With GGA-PBEsol, we obtain for Al1 N2 V4 Zn1 [P$\bar{6}$m2, No. 187] a density of states within about 0.2 eV of the Fermi level of 0.648 states/eV per atom, a shear modulus (Hill average) of 128.2 GPa, a Young's modulus (Hill average) of 313.2 GPa, an elastic constant C11 of 354.4 GPa, an elastic constant C12 of 72.11 GPa and an elastic constant C13 of 125.7 GPa.